B2 AlPd (Pm-3m) by r2SCAN => formation energy per atom -0.89 eV atom⁻¹ [experiment: AlPd (phase not stated): formation enthalpy -180 kJ/mol]